| crystal | space group | theory | crystal density [g/cc] | formation energy with respect to competing phases [meV per atom] | cohesion energy [eV atom⁻¹] |
|---|---|---|---|---|---|
| NaLi2Sb | Fm-3m | r2SCAN+rVV10 | 3.38 | -15 | 2.49 |